Simulation summary

Formula  System  Theory  Remark  Energy difference from the polar Pca2_1 film, E − E_film(Pca2_1) [meV per formula unit]
tetragonal (P42/nmc) ZrO2 with Ti on 6.25% of the cation sites  clamped to the polar phase's (111) plane at -2% biaxial strain, in its own lowest orientation, one quasi-random Zr30Ti2O64 cell  r2SCAN+rVV10  this method missed its lab check  -5.3
tetragonal (P42/nmc) ZrO2 with Ge on 6.25% of the cation sites  clamped to the polar phase's (111) plane at 0% biaxial strain, in its own lowest orientation, one quasi-random Zr30Ge2O64 cell  LDA  the same calculation in r2SCAN+rVV10 missed its lab check  -28.4
orthorhombic antipolar ZrO2 (space group No. 61, Pbca) containing barium on 3.12% of its cation sites and charge-balancing oxygen vacancies on 1.56% of its O sites  in-plane lattice fixed to the polar phase's (111) plane at -1% biaxial strain, most stable orientation of this phase, one Zr31BaO63 special quasirandom structure  r2SCAN+rVV10  not checked against measurements  -19.8
O-deficient, Sr-doped monoclinic ZrO2 (P21/c), 3.12% of cation sites holding Sr and 1.56% of O sites empty for charge neutrality  in-plane lattice fixed to the polar phase's (001) plane at +1% biaxial strain, most stable orientation of this phase, one Zr31SrO63 special quasirandom structure  r²SCAN  not checked against measurements  -34.6
orthorhombic antipolar Hf0.5Zr0.5O2 (space group No. 61, Pbca) containing scandium on 6.25% of its cation sites and charge-balancing oxygen vacancies on 1.56% of its O sites  in-plane lattice fixed to the polar phase's (001) plane at -1% biaxial strain, most stable orientation of this phase, one Hf15Zr15Sc2O63 special quasirandom structure  HSE06 on r2SCAN+rVV10 geometries  not checked against measurements  -14.1
Hf0.5Zr0.5O2 in the tetragonal P42/nmc structure with Al replacing 6.25% of the cations, charge-balanced by vacancies on 1.56% of the O sites  in-plane lattice fixed to the polar phase's (001) plane at -1% biaxial strain, most stable orientation of this phase, one Hf15Zr15Al2O63 special quasirandom structure  r²SCAN  the same calculation in r2SCAN+rVV10 missed its lab check  14.3
polar orthorhombic ZrO2 (space group 29) with cation-site Mg at 3.12% and compensating O vacancies on 1.56% of the O sublattice  in-plane lattice fixed to the polar phase's (001) plane at +3% biaxial strain, most stable orientation of this phase, one Zr31MgO63 special quasirandom structure  r2SCAN+rVV10  not checked against measurements  -22.7
orthorhombic antipolar HfO2 (space group No. 61, Pbca) containing strontium on 3.12% of its cation sites and charge-balancing oxygen vacancies on 1.56% of its O sites  in-plane lattice fixed to the polar phase's (001) plane at 0% biaxial strain, most stable orientation of this phase, one Hf31SrO63 special quasirandom structure  r²SCAN  not checked against measurements  -15.7
orthorhombic antipolar Hf0.5Zr0.5O2 (space group No. 61, Pbca) containing titanium on 6.25% of its cation sites  in-plane lattice fixed to the polar phase's (111) plane at -3% biaxial strain, most stable orientation of this phase, one Hf15Zr15Ti2O64 special quasirandom structure  HSE06 on r2SCAN+rVV10 geometries  not checked against measurements  -22.8
HfO2, tetragonal, S.G. P42/nmc, 6.25% of cation sites occupied by Ti  in-plane lattice fixed to the polar phase's (111) plane at -3% biaxial strain, most stable orientation of this phase, one Hf30Ti2O64 special quasirandom structure  LDA  the same calculation in r2SCAN+rVV10 missed its lab check; the tetragonal cell is distorted, and is tetragonal only on average  -14.2
O-deficient, Y-doped monoclinic Hf0.5Zr0.5O2 (P21/c), 6.25% of cation sites holding Y and 1.56% of O sites empty for charge neutrality  in-plane lattice fixed to the polar phase's (111) plane at +1% biaxial strain, most stable orientation of this phase, one Hf15Zr15Y2O63 special quasirandom structure  HSE06 on r2SCAN+rVV10 geometries  not checked against measurements; the monoclinic phase is strongly distorted  27.3
centrosymmetric orthorhombic (Pbcn) Hf0.5Zr0.5O2 with Ce dopants on 6.25% of the metal sites  in-plane lattice fixed to the polar phase's (001) plane at 0% biaxial strain, most stable orientation of this phase, one Hf15Zr15Ce2O64 special quasirandom structure  HSE06 on r2SCAN+rVV10 geometries  not checked against measurements  34.9
polar orthorhombic ZrO2 (space group 29) with cation-site Ca at 3.12% and compensating O vacancies on 1.56% of the O sublattice  in-plane lattice fixed to the polar phase's (001) plane at +1% biaxial strain, most stable orientation of this phase, one Zr31CaO63 special quasirandom structure  PBEsol  not checked against measurements  -5.1
HfO2 in the centrosymmetric, antipolar orthorhombic Pbca structure  +2% biaxial strain relative to the polar phase's (101) plane, lowest-energy orientation for this phase  r2SCAN+rVV10  not checked against measurements  -11.9
polar orthorhombic (Pca21) ZrO2 with Sc on 6.25% of the cation sites and compensating vacancies on 1.56% of the O sites  clamped to the polar phase's (001) plane at -3% biaxial strain, in its own lowest orientation, one quasi-random Zr30Sc2O63 cell  PBEsol  not checked against measurements  -58.6
polar orthorhombic Hf0.5Zr0.5O2 (space group 29) with cation-site Gd at 6.25% and compensating O vacancies on 1.56% of the O sublattice  in-plane lattice fixed to the polar phase's (111) plane at -1% biaxial strain, most stable orientation of this phase, one Hf15Zr15Gd2O63 special quasirandom structure  r2SCAN+rVV10  not checked against measurements  0.0
polar orthorhombic (Pca21) HfO2 with Si on 6.25% of the cation sites  clamped to the polar phase's (001) plane at 0% biaxial strain, in its own lowest orientation, one quasi-random Hf30Si2O64 cell  PBEsol  not checked against measurements  0.0
polar orthorhombic (Pca21) Hf0.5Zr0.5O2 with La on 6.25% of the cation sites and compensating vacancies on 1.56% of the O sites  clamped to the polar phase's (001) plane at +3% biaxial strain, in its own lowest orientation, one quasi-random Hf15Zr15La2O63 cell  PBEsol  not checked against measurements  -23.0
polar orthorhombic (Pca21) HfO2 with Ca on 3.12% of the cation sites and compensating vacancies on 1.56% of the O sites  clamped to the polar phase's (001) plane at +1% biaxial strain, in its own lowest orientation, one quasi-random Hf31CaO63 cell  r²SCAN  not checked against measurements  -5.8
orthorhombic antipolar Hf0.5Zr0.5O2 (space group No. 61, Pbca) containing calcium on 3.12% of its cation sites and charge-balancing oxygen vacancies on 1.56% of its O sites  in-plane lattice fixed to the polar phase's (111) plane at -2% biaxial strain, most stable orientation of this phase, one Zr16Hf15CaO63 special quasirandom structure  HSE06 on r2SCAN+rVV10 geometries  not checked against measurements  -16.3
monoclinic (P21/c) ZrO2 with Al on 6.25% of the cation sites and compensating vacancies on 1.56% of the O sites  clamped to the polar phase's (001) plane at +1% biaxial strain, in its own lowest orientation, one quasi-random Zr30Al2O63 cell  HSE06 on r2SCAN+rVV10 geometries  not checked against measurements  -61.6
ZrO2, polar orthorhombic phase (Pca21)  +2% biaxial strain relative to the polar phase's (001) plane, lowest-energy orientation for this phase  r2SCAN+rVV10  not checked against measurements  -11.3
orthorhombic antipolar ZrO2 (space group No. 61, Pbca) containing yttrium on 6.25% of its cation sites and charge-balancing oxygen vacancies on 1.56% of its O sites  in-plane lattice fixed to the polar phase's (001) plane at +1% biaxial strain, most stable orientation of this phase, one Zr30Y2O63 special quasirandom structure  HSE06 on r2SCAN+rVV10 geometries  not checked against measurements  -4.9
Hf0.5Zr0.5O2 in the tetragonal P42/nmc structure with Mg replacing 3.12% of the cations, charge-balanced by vacancies on 1.56% of the O sites  in-plane lattice fixed to the polar phase's (001) plane at 0% biaxial strain, most stable orientation of this phase, one Zr16Hf15MgO63 special quasirandom structure  r²SCAN  the same calculation in r2SCAN+rVV10 missed its lab check  45.4
P42/nmc-phase HfO2 with 3.12% O-site vacancies left uncompensated  Hf32O62 cell, energetically most favorable orientation of this phase when held to the polar phase's (001) plane at 0% equibiaxial strain  HSE06 on r2SCAN+rVV10 geometries  the same calculation in r2SCAN+rVV10 missed its lab check  73.1
polar orthorhombic HfO2 (space group 29) with cation-site Ba at 3.12% and compensating O vacancies on 1.56% of the O sublattice  in-plane lattice fixed to the polar phase's (001) plane at -3% biaxial strain, most stable orientation of this phase, one Hf31BaO63 special quasirandom structure  PBEsol  not checked against measurements  -59.7
O-deficient, Gd-doped monoclinic ZrO2 (P21/c), 6.25% of cation sites holding Gd and 1.56% of O sites empty for charge neutrality  in-plane lattice fixed to the polar phase's (001) plane at +3% biaxial strain, most stable orientation of this phase, one Zr30Gd2O63 special quasirandom structure  LDA  not checked against measurements  -94.0
P21/c monoclinic phase of HfO2 with Ce dopants occupying 6.25% of cation sites  in-plane lattice fixed to the polar phase's (001) plane at 0% biaxial strain, most stable orientation of this phase, one Hf30Ce2O64 special quasirandom structure  PBEsol  not checked against measurements  -38.9
orthorhombic antipolar Hf0.5Zr0.5O2 (space group No. 61, Pbca) containing germanium on 6.25% of its cation sites  in-plane lattice fixed to the polar phase's (001) plane at -3% biaxial strain, most stable orientation of this phase, one Hf15Zr15Ge2O64 special quasirandom structure  LDA  not checked against measurements  -63.3
Hf0.5Zr0.5O2, polar orthorhombic phase (Pca21)  in-plane lattice fixed to the polar phase's (001) plane at -3% biaxial strain, most stable orientation of this phase, one Hf16Zr16O64 special quasirandom structure  r²SCAN  not checked against measurements  -63.6
O-deficient, Al-doped monoclinic HfO2 (P21/c), 6.25% of cation sites holding Al and 1.56% of O sites empty for charge neutrality  in-plane lattice fixed to the polar phase's (001) plane at +1% biaxial strain, most stable orientation of this phase, one Hf30Al2O63 special quasirandom structure  PBEsol  not checked against measurements  -55.5
orthorhombic antipolar HfO2 (space group No. 61, Pbca) containing magnesium on 3.12% of its cation sites and charge-balancing oxygen vacancies on 1.56% of its O sites  in-plane lattice fixed to the polar phase's (111) plane at -1% biaxial strain, most stable orientation of this phase, one Hf31MgO63 special quasirandom structure  PBEsol  not checked against measurements  -16.4